DFT results

Ba3Ga4Si4Sr [P-6m2], uniaxial [0001] strain of -1.5% / PBEsol / mean atomic volume: 25.0 Å^3/atom
Ba2Ca3Mg6Sr [C2/m] / SevenNet-0 (machine-learned potential) / mean atomic volume: 35.6 Å^3/atom
LiLu3Na2S6 [C2/m] / PBEsol / enthalpy of formation: -1.86 eV per atom
BaLa3Zn2 [P4mm] / PET-OMat-S (machine-learned potential) / C44: 16.89 GPa / Poisson's ratio (Voigt–Reuss–Hill average): 0.247 / longitudinal wave velocity of the polycrystalline aggregate: 2.810 km/s / polycrystalline transverse sound velocity: 1.629 km/s / θD from elastic constants: 166.8 K
AgNi3 [Pm-3m] / HSE06 / enthalpy of formation: 0.25 eV per atom
Ca2SnGeSe4 [P2/m] / HSE06 / mean atomic volume: 25.9 Å^3/atom
Au2CdScSi2 [P-6m2] / PET-OMAD-S (machine-learned potential) / minimum optical phonon frequency ω_min at the Γ point (imaginary modes negative): 76.07 cm^-1
SnZr3 [Cmcm], at the lattice parameters of Ti3Sn / HSE06 / N(E) within ~0.2 eV of EF: 0.452 states/eV per atom
Cu2S3Si [Cmc21], (001) in-plane biaxial strain of -3% / vdW-DF (remark: without LO-TO splitting) / ω_max(Γ): 537 cm^-1
Pb3S3SeSn [R3m] / PBEsol (remark: without LO-TO splitting) / ω_max(Γ): 229 cm^-1
Mg2Hg4SeS5 [Cm] / r2SCAN / theoretical Eg: 0.88 eV
AlN, (10-10) in-plane biaxial strain of -2.4% / PET-OMat-S+D3(BJ) (machine-learned potential) / average lattice thermal conductivity at 300 K: 361.5 W m-1 K-1 / phonon thermal conductivity κph in the plane normal to c at 300 K: 368.1 W m-1 K-1 / c-axis lattice thermal conductivity at 300 K: 348.2 W m-1 K-1 / mean κ_lat of the monoisotopic crystal at T = 300 K: 362.0 W m-1 K-1 [expt.: unstrained AlN (P63mc): thermal conductivity = 260 W/(m K) (substrate ceramic), thermal conductivity = 170 W/(m K) (packaging material)]